| formula | symmetry | functional | result |
|---|---|---|---|
| cubic gallium yttrium nitride Ga3YN4 | P-43m | DFT (PBEsol) | density 5.717 g/cm³; mean distance to the nearest neighbour 2.008 Å; lattice constant a 4.685 Å; mean distance from the Y site to its 4 nearest neighbours 2.179 Å |
| cubic yttrium titanium oxide YTiO3 | Pm-3m | r2SCAN meta-GGA | density 5.320 g/cm³; mean distance to the nearest neighbour 2.092 Å; lattice constant a 3.864 Å; mean distance from the Ti site to its 6 nearest neighbours 1.932 Å |